Simulation summary

| crystal | space group | theory | effective mass of electrons [mₑ] |
|---|---|---|---|
| Ca2Ga2O5 | Ima2 | r2SCAN meta-GGA | 0.33 |